Computed values

| Compound | Symmetry | Case | Theory | Calculated E$_g$ (direct) [eV] |
|---|---|---|---|---|
| PF5 | P63/mmc | at 1.5 GPa | HSE06+D3 | 10.16 |
| IBrCl$_2$ | P$\bar{1}$ | at 2 GPa | rVV10 | 1.019 |